[r²SCAN] Ca3N2 in Ia-3: bulk modulus K = 73 GPa
[r²SCAN] Sc3Co2Si3 in Cmcm: bulk modulus K = 126 GPa
[r²SCAN] Rh2Al5 in P63/mmc: bulk modulus K = 142 GPa
[r²SCAN] perovskite CsCaH3: bulk modulus K = 25 GPa
[r2SCAN+rVV10] InSe3 in P1: bulk modulus K = 20 GPa
[r²SCAN] Rb2AsS3 in P21/c: bulk modulus K = 10 GPa
[r²SCAN] Ba2BeN2 in I4/mmm: bulk modulus K = 64 GPa
[r²SCAN] pyrochlore Y2Pt2O7: bulk modulus K = 212 GPa